Simulation summary

InAl3P2Sb2 (space group R3m), +1% equibiaxial strain in (0001) | HSE | volume 26.4 Å³/atom